Computed values

Compound; Space group; System; Functional; Remark; Result
O at the Σ3 (112)[1-10] symmetric tilt grain boundary in fcc Cu; -; one solute atom per 0.63 nm²; RPBE; only its sign in r2SCAN was checked against measurements; change in ideal work of separation per segregant atom, Rice-Wang thermodynamic model, segregant remaining at its as-fractured site (negative if embrittling) -1.14 eV
conversion of surface-bound Al(CH3)2 and MoCl4 into surface-bound Al(CH3)2Cl and MoCl3 on Mo(111); -; -; r2SCAN+rVV10//rev-vdW-DF2; this method puts whole depositions too far uphill; reaction energy E_rxn, non-interacting separate adsorbates -2.16 eV
intermetallic LiIrGa2; Fm-3m, #225; at the r2SCAN equilibrium geometry; r2SCAN + Boltzmann transport with a constant mean free path; this method missed its lab check; "apparent Hall density at T = 295 K based on the magnitude of the average R_H 15.6 ×10²² cm⁻³; Hall mobility per nanometre of carrier mean free path (T = 295 K) 0.483 cm²/(V s)"
a-Al2O3 (7.2 OH/nm²); -; "reaction [C2H5O]* + Hf(NMe2)4 → NMe2* + [C2H5O]Hf(NMe2)3 (Hf(NMe2)4 = tetrakis(dimethylamido)hafnium) at a full inhibitor layer of ethanol (bound by EtOH + OH* → C2H5O* + H2O; 5.4 per nm²), surface cell area 1.11 nm², p = 10 Pa"; transition-state theory on rev-vdW-DF2//r2SCAN+rVV10; "not checked against measurements; from a constrained structure, not a true saddle; in the adsorbed product the ligand only bridges to the surface; one patch of a glass that a learned potential made; the products lie above the transition state; the slab has a lower form; with estimated vibrations"; log10(k_−1/s⁻¹) for the reverse step at 250 °C 10.2
amorphous InGaZnO4 (cooled at 270 K/ps); -; "In atom (bonded to 5 O; to 6 O without the defect; 3.43 Å from the defect) at an O vacancy holding two H (charge 0; as two H on metals; the missing O was bonded to 1 In, 1 Ga and 2 Zn; nearest metals Ga at 1.9 Å, Zn at 2.1 Å, Zn at 3.1 Å, In at 3.3 Å and In at 3.4 Å)"; r2SCAN; "such values missed their lab check, which had only other elements; a learned potential made the glass; includes a lasting rearrangement of the glass"; "¹¹⁵In NMR quadrupolar coupling parameter C_Q 266 MHz; electric field gradient asymmetry parameter 0.33"
H_i in the interfacial region of SiO2 on Si(111); -; 9.0 Å into the Si from interface 2, bonded to 2 Si at charge +1, bonded to 1 Si at charge -1; r2SCAN; "one site in one model; the same calculation in HSE06 missed its lab check"; thermodynamic transition level ε(+1/-1) relative to the Si valence band maximum 0.58 eV
pristine rhodium (111) substrate; -; "surface Rh atom (bonded to 9 Rh, and to N of the adsorbate; 0.1 Å above the adsorbate-free surface's top heavy atom; one of 3 alike) beside intact adsorbed N2O, surface coverage 1.01 nm⁻²"; r2SCAN on r2SCAN+rVV10 geometries; at best metastable, as a reacted form is lower; "ground-state partial charge on Rh from Bader analysis 0.14 e; atoms-in-molecules (AIM) charge on Rh with the core vacancy present and its charge counted 0.01 e; spread of initial-state Rh 3d5/2 binding-energy shifts over like sites (maximum minus minimum) 0.11 eV"
Au_5 adsorbed on F-covered α-cristobalite SiO2(101) (4.9 F/nm²); -; most stable structure that is 3D or stands on the surface; r2SCAN+rVV10; -; "minimum Au–Au distance within the cluster 2.57 Å; shortest adsorbate–F(surface) distance 2.78 Å; cluster charge by Bader (QTAIM) partitioning 0.07 e; Σm_Hirshfeld over the cluster atoms (spin only) 1.0 μ_B; adhesion energy relative to the free cluster frozen in its supported geometry (positive = bound) 0.77 eV"